Simulation summary

According to r2SCAN on HSE06 geometries, the Be_Si–H_i pair in 4H-SiC (4H polytype, charge 0, spin 1/2, on the quasi-cubic site of Si, about C1 symmetry, nucleus: Si with 4 C at 1.87 to 1.92 Å, 1.87 Å from the atom with the most spin) (remark: the isotropic part lacks core polarization) has a ²⁹Si isotropic hyperfine coupling constant of 18.3 MHz and an anisotropic ²⁹Si hyperfine constant b (A∥ = a + 2b) of -1.20 MHz.
According to r2SCAN on HSE06 geometries, Be_i in Si (charge +1, spin 1/2, about D3d symmetry, nucleus: Si with 1 Be at 2.30 Å and 4 Si at 2.35 to 2.43 Å, 2.3 Å from the atom with the most spin, mean of 6 alike) (remark: the isotropic part lacks core polarization) has a ²⁹Si isotropic hyperfine coupling constant of 9.06 MHz and an anisotropic ²⁹Si hyperfine constant b (A∥ = a + 2b) of -1.21 MHz.
According to HSE06, the N_O–N_O pair in zircon-type HfSiO4 (charge +1, spin 1/2, about C1 symmetry, nucleus: Si with 3 O at 1.60 to 1.61 Å and 1 N at 1.78 Å, 1.78 Å from the atom with the most spin) (remark: a lower, rearranged state exists; the isotropic part lacks core polarization) has a ²⁹Si isotropic hyperfine coupling constant of 22.0 MHz and an anisotropic ²⁹Si hyperfine constant b (A∥ = a + 2b) of -0.69 MHz.
At the HSE06 level, Li on Ga's site next to Si on Ga's site in wurtzite GaN (P63mc) (charge 0, spin 1/2, about Cs symmetry, nucleus: Si with 4 N at 1.73 to 1.79 Å, part of the defect, 5.13 Å from the atom with the most spin) (remark: the isotropic part lacks core polarization) shows a ²⁹Si isotropic hyperfine coupling constant of -0.19 MHz and an anisotropic ²⁹Si hyperfine constant b (A∥ = a + 2b) of -0.15 MHz.
At the DD-PBE0 on HSE06 geometries level, the S_O–Si_Hf pair in m-HfO2 (charge +1, spin 1/2, on the O site with 4 Hf at a mean 2.20 Å, about C1 symmetry, nucleus: Si with 4 O at 1.66 to 1.83 Å and 1 S at 2.18 Å, part of the defect, 2.18 Å from the atom with the most spin) (remark: this charge is never the stable one; the isotropic part lacks core polarization) shows a ²⁹Si isotropic hyperfine coupling constant of 7.77 MHz and an anisotropic ²⁹Si hyperfine constant b (A∥ = a + 2b) of 0.43 MHz.
At the r2SCAN on HSE06 geometries level, the Ga_Si–Sn_Si pair in low quartz (SiO2) (charge 0, spin 1/2, about C1 symmetry, nucleus: Si with 4 O at 1.60 to 1.62 Å, 4.68 Å from the atom with the most spin) (remark: the isotropic part lacks core polarization) shows a ²⁹Si isotropic hyperfine coupling constant of 0.72 MHz and an anisotropic ²⁹Si hyperfine constant b (A∥ = a + 2b) of -0.10 MHz.
According to r2SCAN on HSE06 geometries, the Ga_Hf–Si_Hf pair in HfZrO4 (Pc, No. 7) (polar orthorhombic phase, Hf and Zr in alternate (001) planes, charge 0, spin 1/2, about C1 symmetry, nucleus: Si with 6 O at 1.74 to 1.91 Å, part of the defect, 1.74 Å from the atom with the most spin) (remark: a lower, rearranged state exists; the isotropic part lacks core polarization) has a ²⁹Si isotropic hyperfine coupling constant of 31.3 MHz and an anisotropic ²⁹Si hyperfine constant b (A∥ = a + 2b) of -0.68 MHz.
According to HSE06, the Al_Si–Si_N pair in β-Si3N4 (charge +1, spin 1/2, on the N site with 3 Si at a mean 1.73 Å, about C1 symmetry, nucleus: Si with 4 N at 1.71 to 1.76 Å, 4.13 Å from the atom with the most spin) (remark: this charge is never the stable one; the isotropic part lacks core polarization) has a ²⁹Si isotropic hyperfine coupling constant of -14.0 MHz and an anisotropic ²⁹Si hyperfine constant b (A∥ = a + 2b) of -1.66 MHz.
According to HSE06, Nb_Si in zinc-blende SiGe (an ordered alloy, charge -1, spin 1, about Td symmetry, nucleus: Si with 4 Ge at 2.40 Å, 6.79 Å from the atom with the most spin, mean of 12 alike, the lower in isotropic coupling's size of 2 such) (remark: the isotropic part lacks core polarization) has a ²⁹Si isotropic hyperfine coupling constant of -0.59 MHz and an anisotropic ²⁹Si hyperfine constant b (A∥ = a + 2b) of -0.04 MHz.
According to HSE06, the N_P–Si_Ga pair in GaP (charge 0, spin 1/2, about Cs symmetry, nucleus: Si with 1 N at 1.83 Å and 3 P at 2.32 to 2.33 Å, part of the defect and with the most spin) (remark: probably depends on the cell's size; the isotropic part lacks core polarization) has a ²⁹Si isotropic hyperfine coupling constant of -265 MHz and an anisotropic ²⁹Si hyperfine constant b (A∥ = a + 2b) of -3.09 MHz.
According to PBEsol on HSE06 geometries, the Si_La–Sr_La pair in hexagonal La2O3 (P-3m1, No. 164) (charge +1, spin 1/2, about C1 symmetry, nucleus: Si with 4 O at 1.65 to 1.67 Å, part of the defect, 3.4 Å from the atom with the most spin) (remark: a lower, rearranged state exists; the isotropic part lacks core polarization) has a ²⁹Si isotropic hyperfine coupling constant of 4.09 MHz and an anisotropic ²⁹Si hyperfine constant b (A∥ = a + 2b) of -0.33 MHz.
According to PBEsol on HSE06 geometries, the Al_Si–P_Si pair in sinoite (Si2N2O) (charge -1, spin 1/2, about C1 symmetry, nucleus: Si with 1 O at 1.62 Å and 3 N at 1.70 to 1.72 Å, 3.03 Å from the atom with the most spin) (remark: this charge is never the stable one; the isotropic part lacks core polarization) has a ²⁹Si isotropic hyperfine coupling constant of 5.38 MHz and an anisotropic ²⁹Si hyperfine constant b (A∥ = a + 2b) of -1.66 MHz.